Calculated properties

Formula & Symmetry & System & Theory & Theoretical band gap [eV] \\
\hline
HfTa2C3 & Immm & (010) surface, 6.7 Å film & optB88-vdW & 0.00 \\